First-principles data

crystal & space group & system & functional & semilocal IP [eV] & χ (semilocal DFT) [eV] \\
\hline
Cu4TiS4 & I-42m & (001) surface & r2SCAN+rVV10 & 6.22 & 4.63 \\
TlBeAsS3 (0 0 1) surface & Cmce & - & r2SCAN+rVV10 & 4.89 & 3.14 \\